| compound | symmetry | system | method | remark | result |
|---|---|---|---|---|---|
| V interstitial in a-Ta$_{50}$C$_{25}$N$_{25}$ | - | largest interstitial voids as initial sites, relaxed, arithmetic mean over sites | r2SCAN | a learned potential made the glass | Bader charge of V (at the easiest hop's saddle) 1.07 e; Bader volume of V (at the easiest hop's saddle) 10.4 Å³; magnetic moment of V (at the easiest hop's saddle) 0.4 μB; distance from V to its nearest atom (at the easiest hop's saddle) 1.95 Å |
| Al$_3$Ru$_2$ | No. 139 | vanadium diffusing by the vacancy mechanism, substituting for Ru, as a complex with a vacant Ru site | r2SCAN | - | Bader charge of V (in the lowest state) 0.54 e; magnetic moment of V (in the lowest state) 1.21 μB; relaxation volume (in the lowest state) 1.8 Å³; shortest V-Ru distance (in the lowest state) 2.41 Å; shortest V-Al distance (in the lowest state) 2.63 Å |
| zirconium nitride | No. 225 | interstitial vanadium diffusion | r2SCAN | - | Bader charge of V (in the lowest state) 0.81 e; magnetic moment of V (in the lowest state) 0 μB; relaxation volume (in the lowest state) 18.8 Å³; shortest V-N distance (in the lowest state) 1.96 Å; shortest V-Zr distance (in the lowest state) 2.07 Å |
| TaTiN$_2$ | No. 141 | interstitial vanadium diffusion, alloy with an ordered atomic arrangement | r2SCAN | - | Bader charge of V (in the lowest state) 0.75 e; magnetic moment of V (in the lowest state) 0 μB; relaxation volume (in the lowest state) 20.0 Å³; shortest V-N distance (in the lowest state) 1.92 Å; shortest V-Ti distance (in the lowest state) 2.12 Å; shortest V-Ta distance (in the lowest state) 2.49 Å |
| AlSc | No. 221 | substitutional vanadium impurity at the Sc site | r2SCAN | - | Bader charge of V 0.16 e; magnetic moment of V 2.49 μB; relaxation volume -6.2 Å³; shortest V-Al distance 2.75 Å; shortest V-Sc distance 3.39 Å |
| titanium monosilicide | No. 62 | vanadium diffusing by the vacancy mechanism, Ti-site substitution plus Ti vacancy, b < c < a cell convention | r2SCAN | - | Bader charge of V (in the lowest state) 0.89 e; magnetic moment of V (in the lowest state) 0 μB; relaxation volume (in the lowest state) -6.3 Å³; shortest V-Si distance (in the lowest state) 2.50 Å; shortest V-Ti distance (in the lowest state) 3.14 Å |
| V substituting for W in amorphous W$_{39}$Si$_{23}$N$_{38}$ | - | averaged over sites | r2SCAN | a learned potential made the glass | Bader charge of V 1.19 e; Bader volume of V 10.4 Å³; magnetic moment of V 0.8 μB; distance from V to its nearest atom 1.99 Å |
| hydroxylated α-cristobalite SiO$_2$(101) (single silanols, 4.9 OH/nm²) | - | V atom (in C3H8O3V; bonded to 3 O, and to O of the surface) of the adsorbed product of the step O-VO(OiPr)2* + H2O → O-VO(OH)(OiPr)* + iPrOH (earlier: VO(OiPr)3 binds at O-H and loses OiPr as iPrOH), adsorbed at an areal density of 0.61/nm² | r2SCAN on r2SCAN+rVV10 geometries | the product may have lower forms; less sure, as electrons probably drifted into a level that the hole pulls down | Bader charge of V (with the core hole, counting its charge) 1.92 e; adsorbate's gain of Bader electrons with the core hole (which overstates the charge transfer) 0.36 |